Formula & Space group & Method & Electrical resistivity along the a axis at 300 K [μΩ·cm] & Resistivity parallel to c at 300 K [μΩ·cm] \\
\hline
tetragonal Zr$_{3}$P & P4$_{2}$/n, no. 86 & PBEsol & 190 & 210 \\
ScSi2 & I41/amd & r2SCAN & 18 & 76 \\